Simulation summary

distorted, bare (100) slab of cubic TaN, surface N atom (bonded to 5 Ta, and to W of the adsorbate; 0.6 Å below the adsorbate-free surface's top heavy atom) beside intact adsorbed WCl5, adsorbed at an areal density of 0.65/nm²; r²SCAN+rVV10 (remark: the thin slab distorts; the surface is metastable, as it has a lower form); length of the shortest nitrogen–tantalum bond: 2.23 Å; maximum N–Ta bond length: 2.28 Å; N(surface)-W(adsorbate) bond distance: 2.18 Å